With r²SCAN+rVV10, we obtain for the reaction BuSH → C4H8* + HS* + H* (in which further bonds part too; BuSH = butanethiol) on clean (111) face of CoSi2 exposing a Si-Co-Si triple layer (1.10 nm² supercell) (remark: a structure isn't fully relaxed) a C-S distance at the transition state (a bond that the reaction breaks) of 2.61 Å and a lower bound on the transition state's imaginary frequency of 109 cm-1.